Calculated properties

crystal, space group, system, method, remark, result
hafnium monocarbide (HfC), No. 225, Co-for-Hf substitution, r²SCAN, not checked against measurements, heat of solution of cobalt (references: bulk Co and bulk Hf) 5.83 eV
"NH2/NH-terminated β-Si3N4(0001) (6.0 NH2 nm⁻², 6.0 NH nm⁻²)", -, "band of the symmetric N-H stretch of weakly hydrogen-bonded NH2 bonded to Hf and Si (one mode per cell) at the reacting site before the step N-H* + N-HfCl3* → (N)2HfCl2* + HCl (earlier: HfCl4 binds at N-H and loses Cl as HCl), cell covering 1.5 square nanometres", rev-vdW-DF2, -, d_avg of the bonds involved in the stretching mode 1.024 Å
gas-phase protolysis Rh(C2H4)2(acac) + N2H4 → Rh(NH2NH)(C2H4)2 + Hacac, -, "Hacac: acetylacetone (enol), acac: acetylacetonate", transition-state theory with Eckart tunneling on ωB97M-V//ωB97X-D3(BJ), this method missed its lab check on rates; a lower saddle may exist; another path may be far faster, "log10 rate constant (cm3 molecule-1 s-1, 100 °C, high-P limit) -27.1; log10 rate constant (cm3 molecule-1 s-1, 200 °C, high-P limit) -24.4; log10 rate constant (cm3 molecule-1 s-1, 300 °C, high-P limit) -22.6; log10 rate constant (cm3 molecule-1 s-1, 400 °C, high-P limit) -21.3"
m-hafnium dioxide, -, "interstitial H next to a vacancy on the O sublattice, O sublattice position coordinated by 4 Hf atoms, mean separation 2.20 Å, total spin magnetization 1 μB (charge state 0), 0 μB (charge state -1), metastable state of the 0 defect", HSE06, one charge is never the lowest (negative U); such values missed their lab check, "Franck–Condon energy EFC in final charge state 0, from the ground-state geometry of initial charge state -1 1.65 eV; Franck–Condon energy EFC in final charge state -1, from the ground-state geometry of initial charge state 0 1.17 eV"
bare β-Ga2O3(010), -, "band of the antisymmetric C-H stretch of CH3 bonded to N (mixed with the C-H stretch of CH3 bonded to Si; the lower in wavenumber of 2 such; 2 modes per cell) at the reacting site after the step SiMe3(NMe2) → SiMe3* + NMe2*, 1.4 nm² cell", PBEsol, not checked against measurements; the product may have lower forms, out-of-plane IR intensity per cell 6.4 km/mol
amorphous In-Ga-Zn-O (In:Ga:Zn = 3:2:1), -, "O atom (bonded to 2 In, 1 Ga and 1 Zn; 3.32 Å from the defect) at an O vacancy holding one H (charge -1; as H on metal; the missing O was bonded to 2 In and 2 Ga; nearest metals Ga at 1.6 Å, In at 2.1 Å, Ga at 2.2 Å, In at 2.8 Å and Zn at 3.4 Å)", r²SCAN, "not checked against measurements; a learned potential made the glass; it may ionize in a larger cell; metals trap two of the electrons, and in HSE06 such forms are almost never as stable as charge +1; without the cell's charged background, about 0.2 eV higher per unit of positive charge; with the core hole its sign may differ", "initial-state contribution to the O 1s binding energy shift from the average over O atoms in the defect-free film -0.01 eV; initial-state contribution to the O 1s binding energy shift, referenced to the same atom with no defect present 0.03 eV"
amorphous In-Ga oxide (In:Ga = 1:5), -, "O atom (bonded to 2 In and 2 Ga; 2.64 Å from the defect) at interstitial H (charge +1; as a hydroxyl; nearest metals Ga at 2.3 Å, Ga at 2.5 Å, Ga at 2.5 Å, Ga at 2.7 Å and Ga at 3.2 Å)", r²SCAN, such values missed their lab check; a learned potential made the glass, ¹⁷O quadrupole coupling C_Q (eQV_zz/h) -2.69 MHz; quadrupole asymmetry parameter η 0.83
amorphous GaZnO_x (Ga/Zn = 1/1), -, "Zn atom (with a share of the trapped electrons; neighbours O at 1.94 and 1.99 Å; nearest metal Zn at 2.38 Å; 1.77 Å from the defect) at an O vacancy (charge 0; the missing O was bonded to 4 Zn; nearest metals Zn at 1.8 Å, Zn at 1.8 Å, Zn at 1.9 Å, Zn at 3.0 Å and Ga at 3.3 Å)", r²SCAN, not checked against measurements; a learned potential made the glass; with the core hole its sign may differ, "initial-state contribution to the Zn 1s binding energy shift from the average over Zn atoms in the defect-free film 1.18 eV; initial-state contribution to the Zn 1s binding energy shift, referenced to the same atom with no defect present 1.06 eV"
cubic gallium(III) arsenide, -, "interstitial Li next to a Ga-on-As antisite defect, q = -1", r²SCAN, -, Bader charge of one Ga atom 1.2 Å from the defect center -0.19 e; average partial charge from Bader analysis of 3 gallium atoms 2.3 Å away from the defect center 0.38 e; average partial charge from Bader analysis of 3 arsenic atoms 3.2 Å away from the defect center -0.80 e; Bader charge of one Ga atom 3.6 Å from the defect center 0.47 e; average partial charge from Bader analysis of 3 gallium atoms 3.8 Å away from the defect center 0.63 e; Bader charge of one As atom 4.2 Å from the defect center -0.67 e
amorphous InZnO_x (In/Zn = 5/1), -, "O atom (neighbours In at 2.15 Å (which has 5 O), In at 2.24 Å (6 O), In at 2.37 Å (4 O), In at 2.45 Å (6 O); 3.46 Å from the defect) at an O vacancy holding one H (charge -1; as H on metal; the missing O was bonded to 3 In; nearest metals In at 1.7 Å, In at 1.9 Å, In at 2.3 Å, Zn at 3.0 Å and In at 3.8 Å)", HSE06 on r2SCAN geometries, "such values missed their lab check; a learned potential made the glass; it may ionize in a larger cell; metals trap two of the electrons, and in HSE06 such forms are almost never as stable as charge +1", ¹⁷O quadrupole coupling C_Q (eQV_zz/h) -3.33 MHz; quadrupole asymmetry parameter η 0.46
silicon (Si), No. 194, "hexagonal-diamond structure, in tension along [10-10], other stresses relaxed", PBEsol, the same calculation in r2SCAN missed its lab check, ideal tensile strength (first maximum of the true stress) 18.5 GPa
alpha-aluminium oxide, -, "vacancy on the O sublattice next to an Y-for-Al substitution, overall spin moment 1 μB when the defect charge is +1, 0 μB when it is 0", HSE06, such values missed their lab check, "spectral width of the emission at T = 0 K (e⁻ capture, initial q = +1) 0.74 eV; emission bandwidth at 0 K for hole capture by a center of charge 0 0.76 eV"